{"formula": "monoclinic HfO2 (-111) slab, initially bare and then modified by exchanging O for 2 Cl (3.1 per nm²)", "case": "recoil ejection of Hf from the surface, kick along the outward normal to the Hf atom, which has 4 Hf-O and 2 Hf-Cl bonds to the surface and lies 2.33 Å below the highest atom, 1.31 nm² cell at 0 K", "xc": "r2SCAN molecular dynamics", "remark": "not checked against measurements; may be off, as the trajectory didn't conserve energy well", "outward kinetic energy left to the HfCl2O once it has escaped (estimated after a recoil of 21.91 eV) [eV]": 0.09}
{"formula": "2H-WSe2", "sg": "P63/mmc", "case": "O on Se's site next to interstitial H, 2H polytype, at the measured lattice, charge +1, C3v symmetry, local vibrational mode: the highest of 4, mainly a stretch of O-H", "xc": "RPBE", "harmonic wavenumber [cm-1]": 3562}
{"formula": "gaseous RuOF4", "case": "name: tetrafluorooxoruthenium", "xc": "G0W0@ωB97X-D3(BJ)//ωB97X-D3(BJ)", "remark": "not checked against measurements", "binding energy of occupied level 1 (counted from the highest, with levels of like energy grouped) [eV]": 12.4, "binding energy of occupied level 2 (counted from the highest, with levels of like energy grouped) [eV]": 14.5, "binding energy of occupied level 3 (counted from the highest, with levels of like energy grouped) [eV]": 15.0, "binding energy of occupied level 4 (counted from the highest, with levels of like energy grouped) [eV]": 15.4, "binding energy of occupied level 5 (counted from the highest, with levels of like energy grouped) [eV]": 16.0, "binding energy of occupied level 6 (counted from the highest, with levels of like energy grouped) [eV]": 16.6}
{"formula": "the gas-phase protolysis Ir(EtCp)(CO)2 + HCOOH → Ir(HCOO)(CO)2 + EtCpH", "case": "EtCpH: 1-ethylcyclopentadiene", "xc": "PW6B95-D3(BJ)//ωB97X-D3(BJ)", "remark": "the same calculation in ωB97M-V missed its lab check on activation energies; part of the path wasn't followed, so the barrier may be higher", "activation enthalpy at 298 K (from separated reactants, singlet path) [kJ/mol]": 97.1}
{"formula": "gas-phase abstraction reaction of Ta(CH3)3Cl2 with CF3 to give Ta(CH2)(CH3)2Cl2 and CHF3", "xc": "ωB97M-V//ωB97X-D3(BJ)", "Eckart tunneling factor at the highest transition state (100 °C)": 6.8, "Eckart tunneling factor at the highest transition state (200 °C)": 3.3, "Eckart tunneling factor at the highest transition state (300 °C)": 2.3, "Eckart tunneling factor at the highest transition state (400 °C)": 1.8}
{"formula": "amorphous oxide of Ga and Zn in the atomic ratio 2:1", "case": "O atom (bonded to 2 Ga and 2 Zn; 2.49 Å from the defect) at interstitial H (charge -1; as H on metal; nearest metals Ga at 1.7 Å, Zn at 1.8 Å, Ga at 2.2 Å, Zn at 3.0 Å and Ga at 3.1 Å)", "xc": "DFT (r2SCAN)", "remark": "not checked against measurements; a learned potential made the glass; usually not the lowest form at this charge; without the cell's charged background, about 0.2 eV higher per unit of positive charge; with the core hole its sign may differ", "initial-state O 1s binding-energy shift (relative to its element's mean in the defect-free film) [eV]": -0.74, "initial-state O 1s binding-energy shift (relative to the same atom without the defect) [eV]": -0.16}
{"formula": "a-La2Si2O7", "case": "reaction Si-O + HF → Si-F + H-O of one molecule with one Si-O bond, at one 1.61 Å bond picked for a low transition state, with the attacked Si bonded to 4 O, and the leaving O to 1 Si and 2 La at angles of 121° and 125° to the bond", "xc": "r2SCAN+rVV10", "remark": "barely checked against measurements; a learned potential made the glass; other bonds change too; probably about 0.2 eV too low, to judge by coupled cluster on molecules; the search is unsure in glasses with a metal; includes the molecule's move from another atom, where it may react more easily; next to no barrier is left with zero-point energy; the attacked bond doesn't fully break", "activation barrier (from the molecule's lowest state beside the bond) [eV]": 0.02}
{"formula": "amorphous In-Zn oxide (In:Zn = 1:1)", "case": "In atom (bonded to 5 O at 2.12 to 2.19 Å), defect-free, quenched sample 7", "xc": "LAK on r2SCAN geometries", "remark": "such values missed their lab check, which had only other elements; a learned potential made the glass", "quadrupole coupling C_Q of ¹¹⁵In [MHz]": 175}
{"formula": "a-InGaZnO (In:Ga:Zn = 4:1:1)", "case": "O atom (bonded to 2 In and 1 Ga; 2.54 Å from the defect) at an O vacancy holding one H (charge -1; as H on metal; the missing O was bonded to 2 In, 1 Ga and 1 Zn; nearest metals In at 1.7 Å, Ga at 1.8 Å, Zn at 2.3 Å, In at 2.5 Å and Zn at 3.8 Å)", "xc": "LAK on r2SCAN geometries", "remark": "such values missed their lab check; a learned potential made the glass; metals trap two of the electrons, and in HSE06 such forms are almost never as stable as charge +1", "quadrupole coupling C_Q of ¹⁷O [MHz]": 5.59}
{"formula": "cubic gallium monophosphide", "case": "substitutional Ta impurity at the Ga site (Ta_Ga), charge 0, spin 1, about Td symmetry, nucleus: P with 4 Ga at 2.35 to 2.36 Å, 5.96 Å from the atom with the most spin, mean of 12 alike", "xc": "hybrid DFT (HSE06)", "remark": "the isotropic part lacks core polarization", "isotropic ³¹P hyperfine coupling a [MHz]": 5.37, "axial ³¹P hyperfine coupling b (A∥ = a + 2b) [MHz]": 0.67}
{"formula": "A-lanthanum(III) oxide", "case": "complex formed by a substitutional Hf impurity at the La site and an O interstitial (Hf_La–O_i), charge 0, spin 1/2, about Cs symmetry, nucleus: O with 1 Hf at 2.02 Å, 1 O at 2.13 Å and 2 La at 2.47 Å, part of the defect, 2.13 Å from the atom with the most spin", "xc": "r2SCAN on HSE06 geometries", "remark": "this charge is never the stable one", "quadrupole coupling eQVzz/h of ¹⁷O [MHz]": -7.74, "net spin on the atom (in its Voronoi cell) [electrons]": 0.455}
{"formula": "the product complex of the gas-phase ligand exchange WH3Cl2 + AlH3 → WH4Cl + AlH2Cl", "case": "doublet", "xc": "ωB97X-D3(BJ)", "H-Al Mayer bond order (additional bond between the two reactants)": 0.15, "total Hirshfeld charge on the first reactant's atoms [e]": -0.15, "net spin population on the first reactant's atoms": 0.96}
{"formula": "BCl3 adsorbed on F-bearing α-quartz SiO2(0001) (9.7 F per nm²)", "case": "coverage 0.70 per nm², intact", "xc": "r2SCAN+rVV10", "remark": "not checked against measurements", "adsorption energy (negative if bound) [eV]": -0.29}
{"formula": "ferroelectric orthorhombic HfO2 (space group Pca21) with 6.25% of the anion sites occupied by S", "case": "stress-free, Hf32O60S4 cell, lowest unconstrained path found for polarization reversal in 32 formula units", "xc": "r2SCAN+rVV10", "volume per cation site (at the transition state) [Å³]": 34.27, "calculated band gap (at the transition state) [eV]": 3.27}
{"formula": "tetragonal dimolybdenum nitride (Mo2N)", "sg": "No. 141", "case": "substitutional Sc impurity at the Mo site (Sc_Mo)", "xc": "DFT (r2SCAN)", "remark": "not checked against measurements; the host's order may not be its lowest; the perfect host can distort, which makes this less sure; the ideal crystal is unstable in this method; may not be converged with the cell's size", "solution energy (against bulk Sc and bulk Mo) [eV]": -2.56}
{"formula": "wurtzite AlN", "sg": "P63mc", "case": "Ga on Al's site next to Zr on Al's site, charge 0, spin 1/2, about Cs symmetry, nucleus: N with 2 Al at 1.86 Å, 1 Ga at 1.92 Å and 1 Zr at 2.20 Å, 2.2 Å from the atom with the most spin", "xc": "DD-PBE0 on HSE06 geometries", "isotropic ¹⁴N hyperfine coupling a [MHz]": -2.82, "axial ¹⁴N hyperfine coupling b (A∥ = a + 2b) [MHz]": 1.16, "quadrupole coupling eQVzz/h of ¹⁴N [MHz]": 0.98, "net spin on the atom (in its Voronoi cell) [electrons]": 0.047}
{"formula": "bare Cu2O(111)", "case": "surface O atom (bonded to H and 3 Cu; donating an H bond to O; 0.4 Å below the adsorbate-free surface's top heavy atom) beside reacted 2,2,6,6-tetramethyl-3,5-heptanedione (enol) (split into C11H19O2 (on Cu) and H (on O)), coverage 0.81 per nm²", "xc": "r2SCAN+rVV10", "remark": "another termination may be more stable; the surface is metastable, as it has a lower form; includes a rearrangement of the slab; other products may be lower", "bond length O-H [Å]": 0.97, "shortest bond length O-Cu [Å]": 1.84, "longest bond length O-Cu [Å]": 2.00, "hydrogen-bond length from H to its acceptor (donated to O) [Å]": 1.99}
{"formula": "gas-phase dissociation Co(MeCp)(chd)⁺ → Co(MeCp)⁺ + chd", "case": "chd: 1,3-cyclohexadiene", "xc": "ωB97M-V//ωB97X-D3(BJ)", "remark": "not checked against measurements; the double hybrid and the other functionals disagree", "dissociation energy at 0 K [eV]": 2.74}
{"formula": "solid Fe(C5H4F)2 (C5H4F has SMILES Fc1cc[cH-]c1)", "case": "molecular crystal, space group P21/c, 4 formula units per primitive cell", "xc": "r2SCAN+rVV10//rev-vdW-DF2", "remark": "the same calculation in rev-vdW-DF2 missed its lab check on differences between like compounds; melting and decomposition are ignored", "log10 of the vapor pressure in Pa (0 °C)": -2.2, "log10 of the vapor pressure in Pa (25 °C)": -0.7, "log10 of the vapor pressure in Pa (50 °C)": 0.5, "log10 of the vapor pressure in Pa (100 °C)": 2.5, "sublimation temperature at a vapor pressure of 1 Torr [K]": 362}
{"formula": "tetragonal moly disilicide (MoSi2)", "sg": "No. 139", "case": "substitutional Re impurity at the Si site (Re_Si)", "xc": "DFT (r2SCAN)", "Bader charge of Re [e]": -0.20, "magnetic moment of Re [μB]": 0.9, "relaxation volume [Å³]": 6.5, "shortest Re-Mo distance [Å]": 2.53, "shortest Re-Si distance [Å]": 2.64}
{"formula": "O-modified Ru(0001) (4.0 O nm⁻² added to the bare surface)", "case": "recoil ejection of Ru from the surface, kick along the outward normal to the Ru atom, which has 9 Ru-Ru and 1 Ru-O bonds to the surface and lies 1.13 Å below the highest atom, 0.76 nm² cell at 0 K", "xc": "PBEsol on r2SCAN geometries", "remark": "the same calculation in r2SCAN missed its lab check on differences between elements' cohesive energies", "frozen-atom removal energy (to take neutral Ru far away with every atom frozen) [eV]": 10.36}
{"formula": "reaction Rh(MeCp)(chd)* → Rh(cyclo[CH2CHCHCHCHCH])(MeCp)* + H* on Rh(211) precovered with 7.3 CO per nm²", "case": "1.78 nm² cell, chd: 1,3-cyclohexadiene", "xc": "rev-vdW-DF2", "remark": "this method missed its lab check on clean surfaces' barriers; the barrier may be too low, as DFT didn't follow the whole path; the clean surface's value is doubtful", "energy of the transition state less that on the clean surface, both relative to the gas [eV]": 1.34}
{"formula": "clean (10-10)-oriented GaN surface", "case": "C atom (bonded to H and 2 C; C-C 1.38 to 1.39 Å; one of 2 alike) of intact adsorbed pyridine, coverage 1.01 per nm²", "xc": "r2SCAN ΔSCF on r2SCAN+rVV10 geometries", "remark": "not checked against measurements; less sure, as electrons probably drifted into a level that the hole pulls down", "core-level C 1s binding-energy shift (relative to C bonded to H and 2 C in gaseous pyridine, the lower in binding energy of 2 such) [eV]": 0.33, "initial-state part of the C 1s shift (relative to C bonded to H and 2 C in gaseous pyridine, the lower in binding energy of 2 such) [eV]": 1.61, "final-state (screening) part of the C 1s shift (relative to C bonded to H and 2 C in gaseous pyridine, the lower in binding energy of 2 such) [eV]": -1.28}
{"formula": "Zr", "sg": "P63/mmc", "case": "Fe migration by the interstitial mechanism", "xc": "optB86b-vdW on r2SCAN geometries", "remark": "not checked against measurements", "solution energy at the highest saddle (against bulk Fe) [eV]": 1.19}